Crystal; Symmetry; System; Method; Remark; Result; experimental value
B20 cobalt monosilicide(001) surface; P213; 8.9 Å thick film; DFT (PBE); -; work function Φ 4.50 eV; CoSi (P213): work function 4.87 eV (polycrystal)
Ga3AlSb3As; Amm2; -; r2SCAN+rVV10; -; cell volume per atom 27.2 Å^3/atom; -
MoTaS3Te; P3m1; neutral Ta-site vacancy, 24 atoms/cell; r2SCAN+rVV10; -; density of states N(E) averaged over approximately EF ± 0.4 eV 0.357 states/eV per atom; -
TiSnSe4; -; sheet; DFT (PBE); -; work function Φ 5.80 eV; -
PtTe (platinum telluride); R-3m; Sb substitutional on Te, 25% Sb substitution; PBE+D3(BJ); -; "lattice parameter along the a axis 3.962 Å; c-axis lattice parameter 19.61 Å; average distance from the impurity site to the 3 nearest atoms 2.598 Å; relative change in volume per atom -0.489 %"; -
AuTlI4 (gold thallium iodide); P21/c; 2D slab, 2-layer; DFT (PBEsol); -; conduction band minimum below the vacuum level 5.54 eV; -
IrNi3 intermetallic; R-3m; (11-20) facet, 5.2 Å thick film; optB88-vdW; -; "density of states N(E) averaged over approximately EF ± 0.2 eV 2.158 states/eV per atom; electron spin polarization in an energy window around EF -52.75 %; max. atomic spin moment ms 0.730 Bohr magnetons"; -
tungsten digermanide (WGe2); Immm; Ta substitutional on W, +0.8% (100) epitaxial strain, dopant fraction 1/9; SevenNet-0 (machine-learned potential); -; substitution energy E_sub -0.46 eV; -
cubic indium nitride; -; Si substitutional on N, 1/16 substitution; DFT (PBEsol); -; "lattice parameter along the a axis 5.051 Å; average distance from the impurity site to the 4 nearest atoms 2.468 Å; relative change in volume per atom 3.738 %"; -
K2NiO2 (potassium nickel oxide); I4/mmm; Sr substitutional on K, -1% (001) epitaxial strain, dopant fraction 1/10; DFT (PBEsol); -; "lattice parameter along the a axis 3.879 Å; c-axis lattice parameter 12.56 Å; average distance from the impurity site to the 5 nearest atoms 2.515 Å; relative change in volume per atom -1.009 %"; -
vacancy-ordered double perovskite Rb2TiCl6; Fm-3m; (111) surface, 5.9 Å film; DFT (PBE); -; ionization potential 6.78 eV; -
AlB2P3(110) surface; Cmc21; 15.5 Å thick film; DFT (PBE); -; calculated minimum vertical band gap 1.456 eV; -
Ga6P5As; P3m1; neutral As on the Ga site (site 2 of 6), 36-atom simulation cell, with respect to the elemental phases; MACE-MPA-0 (machine-learned potential); -; formation enthalpy 1.87 eV; -
NaCuCl2 (sodium copper chloride); P3m1; (11-20) facet, 4.1 Å thick film; HSE06 hybrid DFT; -; ionization potential 5.69 eV; -
Bi3SbTe6; Pm; 2D slab, thickness 1 layer; MACE-MPA-0+D3(BJ) (machine-learned potential); -; ΔEf -0.13 eV atom⁻¹; -
FeI2; P-3m1; sheet, 2 layers; DFT-LDA; not the ground state; net spin moment 1.33 μB/atom; -